First-principles data

Task: estimate the r²SCAN, against HSE06's band edges result for Pb on Be's site in zinc-blende BeS [F-43m].
Answer: depth of the donor charge transition level from the CBM 2.04 eV and ionization energy of the deepest defect level, measured from the nearer band edge 2.04 eV

Q: What does rev-vdW-DF2 give for the (001) surface of ZrTe3 [P21/m]?
A: The work function Φ is 5.07 eV.

Task: estimate the r²SCAN+rVV10 result for (NO2)8Pt(AsF6)7F6 [No. 2].
Answer: density 3.44 g/cm³, energy above the convex hull of competing phases 0 meV/atom and cohesive energy per atom 3.55 eV atom⁻¹

Q: What does r²SCAN+rVV10 give for Y3Te2 [No. 164] (remark: the magnetic order is undecided)?
A: The maximum local moment m_max is 0.14 Bohr magnetons, the magnetic polarization J is 0.04 T, the magnitude of the spin polarisation P at the Fermi energy is 42 % and the E(lowest non-FM order) − E(FM) is 3 meV per magnetic atom.

Task: estimate the r²SCAN0 result for Hf7RuO16 [Fm-3m].
Answer: density 10.63 g/cm³ and energy above the convex hull of competing phases 117 meV/atom

Q: What does r²SCAN+rVV10 give for Cd2Ga2Se5 [No. 4]?
A: The net magnetic moment μ is 0.00 Bohr magnetons per atom.

Task: estimate the r²SCAN result for FeNi8 (110) [No. 139].
Answer: work function Φ 4.78 eV

Q: What does r²SCAN+rVV10 give for CsNi2Se2 [No. 139]?
A: The mean atomic volume is 22.1 Å^3/atom.